Simulation summary

compound  case  theory  remark  length of the diffusive jump over the energy barrier [Å]  maximum displacement of any glass atom between the initial and final states of the hop [Å]  ETS − E(shallower site) for that single hop at coarser settings [eV]  activation energy for that single hop out of the deeper well (coarser computational settings) [eV]
organosilica glass (SiCOH) with equimolar CH3 and Si (model composition Si22C22O33H66)  one Ne atom, one amorphous cell, at the diffusion path's bottleneck, nearest atom 1.87 Å from its center in the gas-free matrix, minimum penetrant–matrix distance Ne–H 2.29 Å  r2SCAN+rVV10  the glass is a bond-switching model; the gas only turns or shifts at the saddle  0.6  1.0  0.00  0.02